Task: estimate the PET-OMat-S+D3(BJ) (machine-learned potential) result for ordered GaAs0.5P0.5 (space group Cmmm, No. 65).
Answer: mean atomic volume 22.7 Å^3/atom